## Ba2CoZr3F20 [P1]
r²SCAN results
modulus of rigidity: 17 GPa
E-modulus: 45 GPa